Simulation summary

According to HSE06-D3(BJ)//r²SCAN+rVV10 with a ωB97M-V cluster correction, the reaction O-H* + O-GaCl2* → (O)2GaCl* + HCl (later ligand exchange; following O-H* + GaCl3 → O-GaCl2* + HCl; the grafted Ga is bonded to one O and one OH of the surface) on a-SiO2 slab with a surface OH concentration of 4.1 per nm² (in-plane supercell area of 1.45 nm²) (remark: r2SCAN+rVV10 missed its lab check on barriers; one patch of a glass that a learned potential made) has a reaction barrier of 1.45 eV.